Computed values

DFT (r2SCAN) run on diamond-cubic silicon, vacancy-assisted diffusion of substitutional Ge on Si sites, charge state 0 finished: 3D migration barrier = 0.56 eV, peak energy of the highest guest-atom jump = 0.38 eV
DFT (r2SCAN) run on KCN (potassium cyanide) (Pmmn), (100) slab, outermost layer a half layer of KCN, subsurface KCN finished: direction-averaged surface stress (tensile positive) = 0.1 N/m
r2SCAN+rVV10 run on SbAs3Te6 (P21/m), (10-3) slab, outermost layer Te, subsurface AsTe, Sb, a half layer of Te and 2 Te, from the bulk band edges finished: EA = 4.34 eV
DFT (r2SCAN) run on Ca2Pt6B (Fm-3m), (110) slab, outermost layer 2 Pt, subsurface Ca2Pt2B finished: specific surface energy = 1.64 J/m²
hybrid DFT (HSE06) run on Sr2BiV3O11 (P-1), F_O, 2i site at (0.08, 0.26, 0.97) finished: trap level Et − Ev (+/0) = 2.60 eV, trap depth Ec − Et (+/0) = 1.45 eV
DFT (r2SCAN) run on orthorhombic zirconium molybdate, (110) slab, outermost layer O, subsurface O, O and Mo, from the bulk band edges finished: VBM depth below vacuum = 9.32 eV
hybrid DFT (HSE06) run on SrZnAsF (P4/nmm), (101) surface, ending in Sr over ZnF, from the bulk band edges finished: VBM depth below vacuum = 2.84 eV
r2SCAN with HSE06 band edges run on double perovskite barium magnesium tungstate (Fm-3m), v_W finished: number of unpaired electrons in the -2 charge state = 0.00, number of unpaired electrons in the -5 charge state = 1, number of unpaired electrons in the -6 charge state = 0.00